First-principles data

According to DD-r2SCAN, S at the O position (S<sub>O</sub>) in monoclinic HfO<sub>2</sub> (at the O site with 3 Hf neighbors (average distance 2.08 Å), spin moment 0 μB in the +6 charge state and 1 μB in the +5 charge state, with the +5 charge state in a metastable structure) (remark: it has rearranged away from the named sites; the same atoms are lower as another defect; one charge is never the lowest (negative U); an unsure charge correction) has a mass-weighted displacement ΔQ between the charge states (+6/+5) of 4.00 amu^½ Å and a largest displacement of an atom between the charge states (+6/+5) of 0.40 Å.